Computed values

According to PBEsol, Al₅Rh₄Co in P4/m, No. 83 has an electronic DOS in a window of about ±0.2 eV centered on the Fermi energy of 0.302 states/eV per atom.
At the LDA level, PbScY in I4/mmm, No. 139 (-1.5% biaxial strain in the (001) plane) shows an electronic DOS in a window of about ±0.2 eV centered on the Fermi energy of 1.425 states/eV per atom.
According to LDA, GeSe2 in P-3m1 has an electronic DOS in a window of about ±0.2 eV centered on the Fermi energy of 0.340 states/eV per atom and a ⟨v_F⟩ of 3.390 10⁵ m/s.
At the LAK level, MgIr2Sn in Fm-3m (on the lattice of MgNi2Sn) shows an electronic DOS in a window of about ±0.2 eV centered on the Fermi energy of 0.309 states/eV per atom and a ⟨v_F⟩ of 4.152 10⁵ m/s.
At the PBE level, a two-dimensional structure of Sn₂VS₆ (+2% biaxial strain in its plane) (remark: doubtful) shows an electronic DOS in a window of about ±0.2 eV centered on the Fermi energy of 0.433 states/eV per atom, a total energy per atom referenced to zero strain of 7.662 meV per atom and a mean normal membrane stress (tension positive) of 1.478 N/m.
At the BLYP level, Ni2AuSb in Fm-3m shows an electronic DOS in a window of about ±0.2 eV centered on the Fermi energy of 0.604 states/eV per atom and a ⟨v_F⟩ of 4.997 10⁵ m/s.
According to LDA, W₄HfC₅ in P-6m2, No. 187 has an electronic DOS in a window of about ±0.2 eV centered on the Fermi energy of 0.364 states/eV per atom.
At the PBEsol level, SnPbO₂Se in I4mm, No. 107 (on the lattice of PbSnO2S) shows an electronic DOS in a window of about ±0.2 eV centered on the Fermi energy of 0.372 states/eV per atom.
At the PW91 level, Al₂Hf₄CN in P-3m1, No. 164 shows an electronic DOS in a window of about ±0.2 eV centered on the Fermi energy of 0.361 states/eV per atom.
According to LDA, MoHfSe₄ in P4/mmm, No. 123 has an electronic DOS in a window of about ±0.2 eV centered on the Fermi energy of 0.601 states/eV per atom, a near-E_F spin polarization of -47.39 % and a largest local spin magnetic moment μ_spin of 1.321 Bohr magnetons.
At the rev-vdW-DF2 level, ReWSe₃Te in P3m1, No. 156 (at 6 GPa) shows an electronic DOS in a window of about ±0.2 eV centered on the Fermi energy of 0.588 states/eV per atom.
At the PBE level, IrSn4 in Ccce (+1.5% biaxial strain in the (001) plane) shows an electronic DOS in a window of about ±0.2 eV centered on the Fermi energy of 0.377 states/eV per atom.
At the PBE level, Ti₃HfSi₃Ge in Pm, No. 6 (-1% uniaxial strain along [001]) shows an electronic DOS in a window of about ±0.2 eV centered on the Fermi energy of 0.298 states/eV per atom, a total energy per atom referenced to zero strain of 0.741 meV per atom and a uniaxial stress (+ tensile, − compressive) of -1.576 GPa.
At the SCAN level, Hf5C2N3 in R-3m shows an electronic DOS in a window of about ±0.2 eV centered on the Fermi energy of 0.207 states/eV per atom.
According to r²SCAN, ordered W₀.₂₅Mo₀.₇₅N in C2/m, No. 12 has an electronic DOS in a window of about ±0.2 eV centered on the Fermi energy of 0.409 states/eV per atom.
According to rVV10, Al₄Ni₃Pt in P4/mmm, No. 123 has an electronic DOS in a window of about ±0.2 eV centered on the Fermi energy of 0.425 states/eV per atom.